Computed values

Formula  System  Theory  Remark  Bader charge of Mo (ground state) [e]
amorphous Al2O3 between Mo(110) electrodes with 6.2 more O per nm²  Mo atom (bonded to 1 O at 2.08 Å, 1 H at 2.13 Å and 6 Mo at 2.58 to 3.20 Å; bonded to the added H; in the electrode's outer plane) at H on O's site (1.0 Å outside the electrode's outer plane) in a stack  r²SCAN  one small model of the interface; the stack has a lower, rebuilt form  0.37